Within r2SCAN, TcIrGa4 (F222) is found to have a net magnetic moment μ of 0.0 Bohr magnetons per atom.
NpRu (Pm-3m) was studied in PBE, where its net magnetic moment μ equals 1.6 Bohr magnetons per atom.
Li2Fe3O5 (P1) was studied in PBE+U (remark: the magnetic order is undecided), where its net magnetic moment μ equals 0.0 Bohr magnetons per atom.
Within r2SCAN, La3MnO (Pm-3m) is found to have a net magnetic moment μ of 0.8 Bohr magnetons per atom.
ordered PtSn0.5Si0.5 (P212121) was studied in r2SCAN, where its net magnetic moment μ equals 0.0 Bohr magnetons per atom.
Within r2SCAN, RbTeF5 (Cmcm) is found to have a net magnetic moment μ of 0.0 Bohr magnetons per atom.
Within r2SCAN+rVV10, RbCaCl3 (R-3) is found to have a net magnetic moment μ of 0.0 Bohr magnetons per atom.
Within r2SCAN+U, CoF2 (Fm-3m) is found to have a net magnetic moment μ of 0.0 Bohr magnetons per atom.
GdSF (P4/nmm) was studied in r2SCAN, where its net magnetic moment μ equals 2.3 Bohr magnetons per atom.
BaHo2NiO5 (Immm) was studied in HSE06 (remark: 4f moments left out), where its net magnetic moment μ equals 0.0 Bohr magnetons per atom.
Cu2MnO4 (Fd-3m) was studied in r2SCAN, where its net magnetic moment μ equals 0.1 Bohr magnetons per atom.
Pr5Si3O12N (P63/m) was studied in r2SCAN (remark: 4f moments left out), where its net magnetic moment μ equals 0.0 Bohr magnetons per atom.
Within r2SCAN+U, CrRuBr3Cl3 (R3) is found to have a net magnetic moment μ of 0.0 Bohr magnetons per atom.
LuPt2Si2 (Fmmm) was studied in r2SCAN, where its net magnetic moment μ equals 0.0 Bohr magnetons per atom.
Within r2SCAN+rVV10, NaAs2O3Cl (P6mm) is found to have a net magnetic moment μ of 0.0 Bohr magnetons per atom.
RbFe(SeO4)2 (C2/m) was studied in r2SCAN, where its net magnetic moment μ equals 0.0 Bohr magnetons per atom.
Within r2SCAN, CaBi2S4 (R-3m) is found to have a net magnetic moment μ of 0.0 Bohr magnetons per atom.
Within PBE, Li2MnCrS4 (Pc) is found to have a net magnetic moment μ of 0.0 Bohr magnetons per atom.
Li2CrTiO4 (Imma) was studied in r2SCAN, where its net magnetic moment μ equals 0.2 Bohr magnetons per atom.
Within HSE06, MgSi(BO3)2 (R-3) is found to have a net magnetic moment μ of 0.0 Bohr magnetons per atom.
Within r2SCAN, MgNi2Ga (Fm-3m) is found to have a net magnetic moment μ of 0.0 Bohr magnetons per atom.
BaLaCuGaO5 (Cc) was studied in r2SCAN, where its net magnetic moment μ equals 0.0 Bohr magnetons per atom.
Within r2SCAN+rVV10, KIO4 (I41/a) is found to have a net magnetic moment μ of 0.0 Bohr magnetons per atom.
Ca3La3Sb4 (Amm2) was studied in r2SCAN, where its net magnetic moment μ equals 0.1 Bohr magnetons per atom.
Mn2Ni3Pt3 (R-3m) was studied in r2SCAN, where its net magnetic moment μ equals 1.3 Bohr magnetons per atom.
TiPt2Zn (I4/mmm) was studied in r2SCAN, where its net magnetic moment μ equals 0.0 Bohr magnetons per atom.
Within r2SCAN, WFeB2 (Pnma) is found to have a net magnetic moment μ of 0.0 Bohr magnetons per atom.
Within PBE, TmCoNi2Be2 (Cmmm) (remark: 4f moments left out) is found to have a net magnetic moment μ of 0.0 Bohr magnetons per atom.
VSb (Cmcm) was studied in PBE, where its net magnetic moment μ equals 0.0 Bohr magnetons per atom.
ordered MoTe1.4Se0.6 (R3m) was studied in r2SCAN+rVV10, where its net magnetic moment μ equals 0.0 Bohr magnetons per atom.
Within r2SCAN+D4, BiAu3Se3 (R3c) is found to have a net magnetic moment μ of 0.0 Bohr magnetons per atom.
Within r2SCAN+rVV10, RbCu2Sb2 (I4/mmm) is found to have a net magnetic moment μ of 0.0 Bohr magnetons per atom.